bare ruthenium(0001), MoCl5 adsorbed on a full inhibitor layer of butanal (bound by butanal → C4H7O* + ½ H2; 3.8 per nm²), less one molecule per cell,, 1.57 nm² cell; r2SCAN+rVV10 (remark: the inhibitors move aside, over an unknown barrier); shortest Cl–Ru distance between the molecule and the surface (Cl in the molecule, Ru in the surface): 2.41 Å; shortest Mo–Ru distance between the molecule and the surface (Mo in the molecule, Ru in the surface): 2.34 Å; z(Mo, precursor) − z(top heavy atom, undisturbed layer): -2.2 Å; net Bader charge of the adsorbed molecule: -1.21 e